Computed values

* RhPtO4 (space group Cmmm), Bi substituting for Rh, 1 in 4: RPBE density of states N(E) averaged over approximately EF ± 0.4 eV 0.469 states/eV per atom
* GeSi₄ (space group Cm), Bi substituting for Ge, 1 in 6: MS2 (remark: doubtful: the k-points may have missed a band edge, or a crossing of bands) calculated max. energy gap near EF 0.836 eV, calculated energy gap between occupied and unoccupied states 0.000 eV; vs experiment: Si0.8Ge0.2 (alloy, amorphous): optical gap = 1.62 eV (film, hydrogenated (a-Si1-xGex:H), glow discharge)
* InGaS3 (space group R32): PET-OMAD-S (machine-learned potential) formation enthalpy -0.55 eV/atom
* CaCl₂, slab model of the (111) surface, about 8 Å thick: GGA-PBE EA 2.37 eV
* C40 NbSi2 (space group P6422), (0001) surface, 8.8 Å film: PET-OMat-S (machine-learned potential) surface energy per unit area 1.87 J m-2
* Co₃RuSi₈ (space group Pm3̄m): MACE-MPA-0 (machine-learned potential) (remark: doubtful: the cell and its end members may not have kept one structure) alloy formation enthalpy from the Fm3̄m parent compounds CoSi₂ and RuSi₂ 5.954 meV atom⁻¹
* Al₃As₄P₂Sb₃ (space group Cm): GGA-PBEsol (remark: doubtful: the gap is so narrow that the bands may be inverted) conduction-band effective mass 0.20 m₀
* TiSn2S4Se2 (space group P-3m1): PBE+D3(BJ) lattice parameter along the a axis 3.635 Å, c lattice constant 17.37 Å